{"formula": "GaAlAsSb", "sg": "R3m", "xc": "SevenNet-l3i5 (machine-learned potential)", "V/N [Å³ per atom]": 27}
{"formula": "wurtzite CdS", "sg": "No. 186", "case": "+1.2% axial strain in the [0001] direction", "xc": "PET-OMAD-S (machine-learned potential)", "strain energy per atom [meV atom⁻¹]": 0.745, "uniaxial stress (tension positive) [GPa]": 0.805}
{"formula": "Al4 P1 Sb3", "sg": "No. 115", "xc": "SevenNet-0+D3(BJ) (machine-learned potential)", "lowest ω_opt(Γ) (< 0 if imaginary) [cm-1]": 49.87}
{"formula": "S4 Sn1 Zr1", "case": "free-standing 2D crystal", "xc": "PBEsol", "remark": "doubtful: the gap is so narrow that the bands may be inverted", "hole effective mass (harmonic mean over directions) [m0]": 0.317}
{"formula": "O3 Sn1 Zn1", "sg": "No. 161", "xc": "rev-vdW-DF2", "V/N [Å³ per atom]": 12}
{"formula": "In1 Sb1", "sg": "No. 71", "case": "under biaxial strain of -1% in the (100) plane", "xc": "PET-OMAD-S (machine-learned potential)", "strain energy per atom [meV atom⁻¹]": 1.534, "half-trace of the in-plane stress tensor (compression negative) [GPa]": -0.932}
{"formula": "wurtzite InAs", "case": "+3% (0001) biaxial strain, out-of-plane dimension fixed", "xc": "PBE", "lowest ω_opt(Γ) (< 0 if imaginary) [cm-1]": 41.78}
{"formula": "Ge2 Si4 W3", "sg": "No. 8", "case": "under 4 GPa pressure", "xc": "LDA", "average DOS within approximately ±0.2 eV of the Fermi level [states/eV per atom]": 0.123}